DFT results

## Cr23C6 [Fm-3m], Pb substituting for Cr (4-fold site), 1 in 23
TPSS results
DOS within ~0.4 eV of EF: 0.908 states/eV per atom

## thallium(III) selenide [#15], (010) slab, 12.6 Å slab
r2SCAN meta-GGA results
mean nearest-neighbour distance: 2.717 angstrom
vertical distance between the film's topmost and bottommost nuclei: 10.49 angstrom
minimum atomic pair distance r_min: 2.375 angstrom

## Ca2GeS4 [#4], As_S center (site 3 of 4), substituted fraction x = 1/16
r2SCAN meta-GGA results
total spin magnetic moment of the cell: 1 Bohr magnetons
max. atomic spin moment ms: 0.392 Bohr magnetons

## ordered Mg0.25Cd0.25Zn0.5O [#82], neutral Vac_Mg center, 32-atom supercell
r2SCAN meta-GGA results
remark: doubtful
calculated largest Eg near the Fermi energy: 0.940 eV

## Ni3Ge2 [R-3m], (10-11) surface, 8.3 Å film
GGA-PBEsol results
surface energy γ: 1.58 J m-2

## ordered Sn0.2Ge0.8S0.8Te0.2 [#160], (11-20) slab, 3.9 Å slab
GGA-PBEsol results
mean nearest-neighbour distance: 2.488 angstrom
vertical distance between the film's topmost and bottommost nuclei: 2.219 angstrom
minimum atomic pair distance r_min: 2.431 angstrom

## ZrTi2N [#65]
HSE06 hybrid DFT results
DOS within ~0.4 eV of EF: 0.359 states/eV per atom

## YIr3 [C2/m], (100) surface, 8.6 Å film
PET-OMAD-S (machine-learned potential) results
surface energy γ: 2.03 J m-2